Computed values

1. AlAs [F-43m, cubic], Mn on Al's site at the As core of the perfect 60° dislocation, Burgers vector 1/2⟨110⟩, line along ⟨110⟩, glide plane (111), core structure: glide set, with a 5/7 ring and a single period, one defect per 16.1 Å of line: DFT-r2SCAN (remark: this method missed its lab check in Si; includes the potential of a charged line, which depends on the cell) defect–dislocation binding energy at EF = EV + 0.41 eV, positive for attraction 1.46 eV, defect–dislocation binding energy at EF = EV + 1.35 eV, positive for attraction 0.42 eV